Computed values

1. ordered Hf0.5Ti0.5C in R-3m, no. 166: GGA-PBEsol bulk modulus K 254 GPa
2. FeO (iron(II) oxide) in I-4m2, no. 119: r²SCAN+U bulk modulus K 113 GPa [experiment: FeO (wüstite, Fm-3m): bulk modulus = 150 GPa (298 K, DAC XRD compression)]
3. orthorhombic perovskite barium hafnium sulfide: r²SCAN bulk modulus K 80 GPa
4. Pd5Se4 in I4/m, no. 87: LDA bulk modulus K 82 GPa
5. ZrGe (zirconium monogermanide) in Cmcm, no. 63: r²SCAN bulk modulus K 131 GPa
6. Mg2Ti3N2 in P-3m1, no. 164: r²SCAN bulk modulus K 107 GPa
7. ordered RhIn0.5Ga0.5 in P4/mmm, no. 123: r²SCAN bulk modulus K 188 GPa
8. Cs3TiF7 in P4/mbm: r²SCAN+rVV10 bulk modulus K 30 GPa
9. Li2TiN2 in P42/nmc: r²SCAN bulk modulus K 109 GPa
10. Ta2Te2O11 in P21/c: r²SCAN bulk modulus K 122 GPa
11. Na8Ti8S31 in P1, no. 1: r²SCAN+rVV10 bulk modulus K 29 GPa
12. Ca2Sc2O5 in Cmcm: r²SCAN+rVV10 bulk modulus K 151 GPa
13. CsV7O16 in P-4: r²SCAN bulk modulus K 35 GPa
14. Ti7C6 in R-3, no. 148: GGA-PBEsol bulk modulus K 224 GPa
15. Ba3Ni6V2O8(AsO4)4 in P1, no. 1: r²SCAN+U bulk modulus K 71 GPa
16. Cs2Y10Ta2O21 in P21/m, no. 11: r²SCAN+rVV10 bulk modulus K 115 GPa
17. Ni8PtGa18S36 in C2/m, no. 12: r²SCAN+rVV10 bulk modulus K 45 GPa
18. PbV2O7 in P-31c: r²SCAN bulk modulus K 28 GPa
19. Sm2IrB3 in P6/mmm: r²SCAN bulk modulus K 149 GPa
20. IrCuAl2 in Fm-3m, no. 225: r²SCAN+rVV10 bulk modulus K 193 GPa
21. LiYMo6Se8 in P1: r²SCAN bulk modulus K 69 GPa
22. Cu7Se4 in I41/amd: r²SCAN bulk modulus K 84 GPa
23. PtAlSi in P42/mmc: r²SCAN bulk modulus K 166 GPa
24. Mg3HfBe2B26 in P-1: r²SCAN+rVV10 bulk modulus K 189 GPa